First-principles data

## unsupported 6-cation-layer (010) slab cleaved from ferroelectric o-HfO$_2$ (Pca21), unpassivated film, in-plane lattice biaxially strained by +3%, c is the polar axis
r2SCAN+rVV10 results
remark: this method missed its lab check; it may have no barrier to the lower form; only metastable
cation layer 1–2 spacing change vs. bulk (layer 1 at surface, avg. of both sides): -5.0 %
cation layer 2–3 spacing change vs. bulk (layer 1 at surface, avg. of both sides): 0.6 %
cation layer 3–4 spacing change vs. bulk (layer 1 at surface, avg. of both sides): -1.6 %